DFT results

At the HSE06 level, Ni substituting for Al in AuAl (I4/mcm) (1 in 16) shows an average DOS within approximately ±0.4 eV of the Fermi level of 0.250 states/eV per atom.
According to SevenNet-l3i5 (machine-learned potential), V<sub>2</sub>Pd<sub>3</sub> (Cmcm) has an average volume per atom of 14.6 Å³ per atom.
According to PET-OMat-S (machine-learned potential), LaY<sub>2</sub>Mn<sub>4</sub>Sn<sub>4</sub> (Immm) has a speed of sound (shear waves, polycrystal) of 2.310 km s⁻¹ and an elastic-constant Debye temperature T<sub>D</sub> of 269.0 K.
According to GAM, CsRbCaCl<sub>4</sub> (I4mm) has a hole effective mass (harmonic mean over directions) of 2.971 m_e.
According to PBEsol, a neutral Ga vacancy in Ba2GaSi3 (Fmmm) (24-atom cell, from the pure elements) has a defect formation enthalpy ΔH<sub>f</sub> of 0.92 eV.
At the r2SCAN+SOC level, MgTiCu<sub>4</sub> (F-43m) shows an average DOS within approximately ±0.4 eV of the Fermi level of 0.623 states/eV per atom.
According to r2SCAN, He<sub>i</sub><sup>0</sup> in SrMg<sub>2</sub>Zn<sub>9</sub> (C2/m) (36-atom supercell, referenced to the pure elements) has a defect formation enthalpy ΔH<sub>f</sub> of 1.84 eV.
According to PBEsol, potassium bisulfide (Cmcm) has a calculated widest band gap in the vicinity of the Fermi level of 3.050 eV and a calculated energy of the lowest unoccupied state relative to the highest occupied state of 3.050 eV.
At the HSE06+D3 level, a sheet of ZrSn3Se8 (P2/m) (1 layer) shows a calculated minimum direct band gap of 1.411 eV.
According to LDA, Cu<sub>Zn</sub><sup>0</sup> (site 1 of 3) in MgLa<sub>2</sub>Cu<sub>3</sub>Zn<sub>4</sub> (P-4m2) (40-atom supercell, referenced to the pure elements) (remark: doubtful: it includes the strain energy of another functional's geometry) has a defect formation enthalpy ΔH<sub>f</sub> of 0.43 eV.
According to r2SCAN, V<sub>Al</sub><sup>0</sup> in Ca<sub>2</sub>RhAl<sub>3</sub> (R-3m) (24-atom host supercell) has an average DOS within approximately ±0.4 eV of the Fermi level of 0.498 states/eV per atom.
According to LDA, a (0 1 0)-oriented Ca<sub>6</sub>Pd<sub>5</sub>Ag surface (Cmmm) (7.4 Å slab) (remark: doubtful: it includes the strain energy of another functional's geometry) has a surface formation energy of 1.04 J/m^2.
According to r2SCAN+SOC, BaIrRhGa<sub>5</sub> (C2/m) (remark: doubtful: it includes the strain energy of another functional's geometry) has a heat of formation of -0.58 eV atom⁻¹.
According to RPA@PBEsol, Fe<sub>2</sub>NiB<sub>2</sub> (Immm) (remark: doubtful: it includes the strain energy of another functional's geometry) has an energy relative to the composition-weighted average of Fe<sub>3</sub>B<sub>2</sub> and Ni<sub>3</sub>B<sub>2</sub> in their Immm forms of -43.62 meV/atom.
At the r2SCAN+rVV10 level, P<sub>Se</sub> (site 3 of 5) in NbW<sub>3</sub>Se<sub>5</sub>Te<sub>3</sub> (P3m1) (1 out of 15) shows an average DOS within approximately ±0.4 eV of the Fermi level of 0.353 states/eV per atom.
According to r2SCAN+SOC, a (11-20)-oriented CaPtAs surface (P-6m2) (6.3 Å slab) has a calculated E<sub>g</sub> of 0.00 eV. When bulk CaPtAs (I41md) is measured, the band gap is 0 eV (a metal, no gap).
According to PET-OMat-S (machine-learned potential), the (10-11) surface of Pt7Ag6 (R-3m) (13.5 Å film) has a surface formation energy of 1.13 J/m^2.
At the HSE06 level, a (10-10)-oriented CoPd surface (P-3m1) (4.6 Å slab) shows a net magnetic moment μ of 1.16 μB/atom.
At the WC level, the (11-20) surface of CaLaPd4Ga2 (P-6m2) (10.9 Å film) (remark: doubtful) shows an average DOS within approximately ±0.2 eV of the Fermi level of 0.561 states/eV per atom.
According to LDA, N substituting for C (site 2 of 5) in SnSi4C5 (Cm) (1 in 15) (remark: doubtful: it includes the strain energy of another functional's geometry) has a substitution energy E<sub>sub</sub> of -1.08 eV.
According to HSE06, Au<sub>i</sub><sup>0</sup> in KAuCdSe<sub>2</sub> (P-1) (30-atom supercell, referenced to the pure elements) (remark: doubtful: it includes the strain energy of another functional's geometry) has a defect formation enthalpy ΔH<sub>f</sub> of 2.10 eV.
According to PBEsol, CoAl<sub>2</sub>TeO<sub>8</sub> (Cmmm) has a net magnetic moment μ of 0.08 μB/atom.
According to HSE06, a (0 1 0)-oriented ordered AgCl<sub>0.5</sub>Br<sub>0.5</sub> surface (Fmm2) (5.9 Å slab) has a calculated E<sub>g</sub> of 3.35 eV.
At the r2SCAN level, V<sub>Al</sub><sup>0</sup> in Ga<sub>2</sub>AlNAs<sub>2</sub> (Cm) (36-atom host supercell) (remark: doubtful: the result may have an error that comes from the set-up or the analysis) shows an average outward movement of the atoms coordinating the defect site of 0.281 angstrom.